Computed values

Compound	System	Method	Remark	Result
Ru(0001) surface with a 1/4 ML p(2×2) oxygen adlayer in hcp hollow sites	surface Ru atom (bonded to H and 9 Ru; 1.2 Å below the adsorbate-free surface's top heavy atom; one of 2 alike) beside reacted SiH3(NMe2) (split into C2H7NSi (on Ru) and 2 × H (on Ru)), surface coverage 0.99 nm⁻²	PBEsol ΔSCF on r2SCAN+rVV10 geometries	its lab check passed, but had no case like this; other products may be lower	Ru 3d5/2 XPS peak position on a Fermi-referenced binding-energy scale calibrated with one measured line 279.55 eV; Ru 3d5/2 CLS relative to the substrate component -0.44 eV
clean RuAl(110)	surface Ru atom (bonded to 6 Al and 4 Ru, and to Cl of the adsorbate; 0.1 Å above the adsorbate-free surface's top heavy atom; one of 5 alike) beside reacted TiCl4 (split into Cl3Ti (on Al and Ru) and Cl (on Al and Ru)), surface coverage 1.00 nm⁻²	PBEsol ΔSCF on r2SCAN+rVV10 geometries	its lab check passed, but had no case like this; its calibration, in a metal, may not carry over; other products may be lower	Ru 3d5/2 XPS peak position on a Fermi-referenced binding-energy scale calibrated with one measured line 278.67 eV